At the PBE0-D3(BJ) level, gaseous IrF6 shows an Ir-F bond length (central atom to ligand) of 1.831 Å, an intrinsic atomic orbital partial charge on the central iridium of 2.49 e and a Bader charge of the central Ir atom of 2.88 e.
At the ωB97X-D3(BJ) level, the exchange reaction IrF6(g) + Al(C2H5)3(g) → Ir(C2H5)F5(g) + Al(C2H5)2F(g) shows an Ir–F interatomic distance for the bond that reacts in the first reactant of 1.83 Å, a Mayer's bond order for the reacting iridium-fluorine bond in the first-listed reactant of 0.96, a net charge on the Ir atom in reactant 1 by Hirshfeld partitioning of 0.87 e, a reacting Al-C bond distance in reactant 2 of 1.96 Å, an Al-C Mayer BO (reacting bond, reactant 2) of 1.03 and a net atomic charge of Al in the second reactant from Hirshfeld analysis of 0.57 e.
According to ωB97X-D3(BJ), the abstraction reaction IrF6 + SiH3 → IrF5 + SiH3F in the gas phase has an Ir–F interatomic distance for the bond that reacts in the first reactant of 1.83 Å, a Mayer's bond order for the reacting iridium-fluorine bond in the first-listed reactant of 0.96 and a net charge on the Ir atom in reactant 1 by Hirshfeld partitioning of 0.87 e.
According to ωB97X-D3(BJ), gaseous IrF2Cl2⁺ (singlet, cation of: dichlorodifluoroiridium) (remark: a ground state's spin is unsure) has a center-to-ligand Ir-F separation of 1.802 Å, a center-to-ligand Ir-Cl separation of 2.145 Å, a Cl-Ir-Cl bond angle of 97 °, a θ(Cl–Ir–F) of 108 ° and a F-Ir-F bond angle of 124 °.
According to ωB97X-D3(BJ), the post-reaction complex for the gas-phase ligand metathesis IrF6 + SiCl4 → IrClF5 + SiCl3F (on the quartet potential energy surface) has an interatomic distance R(Ir-F) for the bond cleaved during the reaction of 4.21 Å, an Ir-F Mayer bond order (bond broken by the reaction) of 0.00, an interatomic distance R(Si-Cl) for the bond cleaved during the reaction of 4.20 Å, a Si-Cl Mayer bond order (bond broken by the reaction) of 0.00, an Ir-Cl bond distance (bond that forms during the reaction) of 2.19 Å and a Mayer bond order for the iridium–chlorine bond established in the course of the reaction of 1.19.
At the ωB97X-D3(BJ) level, gaseous IrFCl3 (name: trichlorofluoroiridium) shows an internuclear separation R(Ir–F) of 1.867 Å, a min. Ir-Cl distance (centre to ligand) of 2.188 Å, a center-to-ligand d_max(Ir–Cl) of 2.208 Å, a smallest Cl–Ir–Cl valence angle of 92 °, a maximum bond angle θ(Cl-Ir-Cl) of 176 ° and a smallest Cl–Ir–F valence angle of 88 °.
At the ωB97X-D3(BJ) level, an intermediate formed when IrF6 undergoes gas-phase ligand exchange with BH3 to yield IrHF5 and BH2F (quartet, whose only reacting bonds are the old Ir-F and the new B-F) shows an interatomic distance R(Ir-F) for the bond cleaved during the reaction of 2.02 Å, an Ir-F Mayer bond order (bond broken by the reaction) of 0.44, an interatomic distance R(B-H) for the bond cleaved during the reaction of 5.44 Å, a B-H Mayer bond order (bond broken by the reaction) of 0.00, an Ir-H bond distance (bond that forms during the reaction) of 4.34 Å and a Mayer bond order for the iridium–hydrogen bond established in the course of the reaction of 0.00.
At the ωB97X-D3(BJ) level, gaseous IrFCl (name: chlorofluoroiridium) shows an internuclear separation R(Ir–F) of 1.876 Å, an internuclear separation R(Ir–Cl) of 2.169 Å and a θ(Cl–Ir–F) of 180 °.
According to ωB97X-D3(BJ), gaseous IrF4⁻ (triplet, anion of: iridium tetrafluoride) has a center-to-ligand Ir-F separation of 1.908 Å, a smallest F–Ir–F valence angle of 87 ° and a maximum bond angle θ(F-Ir-F) of 180 °.
According to ωB97X-D3(BJ), the prereaction complex for the ligand exchange IrF6(g) + Al(C2H5)3(g) → Ir(C2H5)F5(g) + Al(C2H5)2F(g) (on the quartet potential energy surface) has an interatomic distance R(Ir-F) for the bond cleaved during the reaction of 2.00 Å, an Ir-F Mayer bond order (bond broken by the reaction) of 0.45, an interatomic distance R(Al-C) for the bond cleaved during the reaction of 1.95 Å, an Al-C Mayer bond order (bond broken by the reaction) of 1.10, an Ir-C bond distance (bond that forms during the reaction) of 4.09 Å and a Mayer bond order for the iridium–carbon bond established in the course of the reaction of 0.00.
At the ωB97X-D3(BJ) level, IrF6 + SiCl2 → Ir(SiCl2F)F5 (insertion, gas phase) shows an Ir–F interatomic distance for the bond that reacts in the first reactant of 1.83 Å, a Mayer's bond order for the reacting iridium-fluorine bond in the first-listed reactant of 0.96 and a net charge on the Ir atom in reactant 1 by Hirshfeld partitioning of 0.87 e.
At the ωB97X-D3(BJ) level, the prereaction complex for the ligand exchange IrF6(g) + TiCl4(g) → IrClF5(g) + TiCl3F(g) (on the quartet potential energy surface) shows an interatomic distance R(Ir-F) for the bond cleaved during the reaction of 2.02 Å, an Ir-F Mayer bond order (bond broken by the reaction) of 0.41, an interatomic distance R(Ti-Cl) for the bond cleaved during the reaction of 2.43 Å, a Ti-Cl Mayer bond order (bond broken by the reaction) of 0.64, an Ir-Cl bond distance (bond that forms during the reaction) of 3.95 Å and a Mayer bond order for the iridium–chlorine bond established in the course of the reaction of 0.00.
According to ωB97X-D3(BJ), the prereaction complex for the ligand exchange IrF6(g) + AlH(CH3)2(g) → IrHF5(g) + Al(CH3)2F(g) (on the quartet potential energy surface) has an interatomic distance R(Ir-F) for the bond cleaved during the reaction of 2.01 Å, an Ir-F Mayer bond order (bond broken by the reaction) of 0.44, an interatomic distance R(Al-H) for the bond cleaved during the reaction of 1.58 Å, an Al-H Mayer bond order (bond broken by the reaction) of 0.95, an Ir-H bond distance (bond that forms during the reaction) of 3.89 Å and a Mayer bond order for the iridium–hydrogen bond established in the course of the reaction of 0.00.
According to ωB97X-D3(BJ), the reactant complex of the gas-phase ligand exchange IrF6 + SiH2Cl2 → IrClF5 + SiH2ClF (quartet) has an interatomic distance R(Ir-F) for the bond cleaved during the reaction of 2.10 Å, an Ir-F Mayer bond order (bond broken by the reaction) of 0.29, an interatomic distance R(Si-Cl) for the bond cleaved during the reaction of 2.06 Å, a Si-Cl Mayer bond order (bond broken by the reaction) of 1.06, an Ir-Cl bond distance (bond that forms during the reaction) of 3.99 Å and a Mayer bond order for the iridium–chlorine bond established in the course of the reaction of 0.00.
According to ωB97X-D3(BJ), the IrF6 + SiH2Cl2 → IrClF5 + SiH2ClF TS (ligand exchange, gas phase) (quartet path, step 2 of 2) has an interatomic distance R(Ir-F) for the bond cleaved during the reaction of 2.58 Å, an Ir-F Mayer bond order (bond broken by the reaction) of 0.09, an interatomic distance R(Si-Cl) for the bond cleaved during the reaction of 4.48 Å, a Si-Cl Mayer bond order (bond broken by the reaction) of 0.00, an Ir-Cl bond distance (bond that forms during the reaction) of 2.97 Å and a Mayer bond order for the iridium–chlorine bond established in the course of the reaction of 0.21.
According to ωB97X-D3(BJ), the reactant complex of the gas-phase ligand exchange IrF6 + BH3 → IrHF5 + BH2F (quartet) has an interatomic distance R(Ir-F) for the bond cleaved during the reaction of 2.12 Å, an Ir-F Mayer bond order (bond broken by the reaction) of 0.27, an interatomic distance R(B-H) for the bond cleaved during the reaction of 1.28 Å, a B-H Mayer bond order (bond broken by the reaction) of 0.68, an Ir-H bond distance (bond that forms during the reaction) of 3.20 Å and a Mayer bond order for the iridium–hydrogen bond established in the course of the reaction of 0.00.
At the ωB97X-D3(BJ) level, the protonolysis reaction IrF6(g) + HCl(g) → IrClF5(g) + HF(g) shows an Ir–F interatomic distance for the bond that reacts in the first reactant of 1.83 Å, a Mayer's bond order for the reacting iridium-fluorine bond in the first-listed reactant of 0.96, a net charge on the Ir atom in reactant 1 by Hirshfeld partitioning of 0.87 e, a reacting H-Cl bond distance in reactant 2 of 1.28 Å and a H-Cl Mayer BO (reacting bond, reactant 2) of 0.99.
At the ωB97X-D3(BJ) level, the gas-phase protonolysis TS for IrF6 + HN(CH3)2 → Ir(N(CH3)2)F5 + HF (reaction path with 2S+1 = 2) (remark: spin-contaminated) shows a length of the breaking Ir–F bond of 2.49 Å, a MBO(Ir–F) for the breaking bond of 0.21, a length of the breaking H–N bond of 1.56 Å, a MBO(H–N) for the breaking bond of 0.13, a d(Ir–N) of the forming bond of 2.59 Å and a Mayer bond order of the forming Ir-N bond of 0.24.
At the ωB97X-D3(BJ) level, the product complex of the gas-phase ligand exchange IrF6 + Al(CH3)2Cl → IrClF5 + Al(CH3)2F (quartet) shows an interatomic distance R(Ir-F) for the bond cleaved during the reaction of 3.87 Å, an Ir-F Mayer bond order (bond broken by the reaction) of 0.00, an interatomic distance R(Al-Cl) for the bond cleaved during the reaction of 3.69 Å, an Al-Cl Mayer bond order (bond broken by the reaction) of 0.00, an Ir-Cl bond distance (bond that forms during the reaction) of 2.18 Å and a Mayer bond order for the iridium–chlorine bond established in the course of the reaction of 1.22.